DFT results

crystal & case & method & V/N [Å³/atom] \\
\hline
NiAs-type scandium monotelluride & under biaxial strain of +3% in the (0001) plane & DFT (PBE) & 26.3 \\